Calculated properties

With r2SCAN+rVV10 with HSE06 band edges, we obtain for BaO (100) [Fm-3m] deposited on Sr4As2O (001) [I4/mmm] a valence band offset Ev(BaO) − Ev(Sr4As2O) of -1.87 eV and a conduction band offset Ec(BaO) − Ec(Sr4As2O) of -0.395 eV.
Calculations on YPO4 (110) [I41/amd] deposited on PtS (110) [P42/mmc] with r2SCAN+rVV10 with HSE06 band edges yield a valence band offset Ev(YPO4) − Ev(PtS) of -3.39 eV and a conduction band offset Ec(YPO4) − Ec(PtS) of 2.92 eV.
With r2SCAN+rVV10 with HSE06 band edges, we obtain for MgCl2 (0001) [P-3m1] deposited on Ag3PS4 (010) [Pmn21] a valence band offset Ev(MgCl2) − Ev(Ag3PS4) of -2.95 eV and a conduction band offset Ec(MgCl2) − Ec(Ag3PS4) of 1.75 eV.
Calculations on P42/mnm MgF2(100) on R-3m LiRhO2(10-14), fit 2 with r2SCAN+rVV10 with HSE06 band edges yield a valence band offset Ev(MgF2) − Ev(LiRhO2) of -5.12 eV and a conduction band offset Ec(MgF2) − Ec(LiRhO2) of 1.13 eV.